Simulation summary

Within PET-OMat-S (machine-learned potential), orthorhombic Eu2Bi3 in Immm, orthorhombic is found to have an incompressibility of 37 GPa. Within r2SCAN+SOC, orthorhombic HfRh2Ga in Immm, orthorhombic is found to have a density of states within about 0.4 eV of the Fermi energy of 0.278 states/eV per atom.